Formula & Symmetry & Case & Method & Result \\
\hline
Ag$_6$F$_{12}$Zn & R$\bar{3}$ & - & r²SCAN & formation energy -1.5 eV atom⁻¹ \\
Ni$_5$O$_8$ & C2/m & evaluated at temperature T = 300 K & r²SCAN+U & frequency at which the normalised accumulated lattice thermal conductivity reaches 50% 90 cm-1; frequency at which the normalised accumulated lattice thermal conductivity reaches 90% 197 cm-1 \\
InS$_3$Sc & P2$_1$/m & hole-type charge carriers & r²SCAN + SOC & thermopower S with 1e+18 carriers/cm³ at 300 K 505 μV/K; thermopower S with 1e+19 carriers/cm³ at 300 K 310 μV/K; thermopower S with 1e+20 carriers/cm³ at 300 K 134 μV/K; thermopower S with 1e+21 carriers/cm³ at 300 K 41 μV/K \\
ordered Mg$_{0.8}$Cd$_{0.2}$Te & P3m1 & - & r²SCAN + SOC & intrinsic Seebeck coefficient along the a axis at 900 K -603 μV/K \\